{"formula": "RuCp2 adsorbed on bare Si(111), with adatoms and rest atoms (2×2)", "case": "molecularly adsorbed at 0.65 per nm²", "xc": "r²SCAN+rVV10", "remark": "partly dissociated, with a bond stretched by over 18%", "E_vac(after adsorption) − E_vac(before adsorption) [eV]": -0.69}